Simulation summary

Within DFT (PBEsol), theta-Al$_{2}$Cu (101) (I4/mcm) (slab thickness = 7.5 Å) is found to have a DOS within ~0.2 eV of E$_{F}$ of 0.362 states/eV per atom.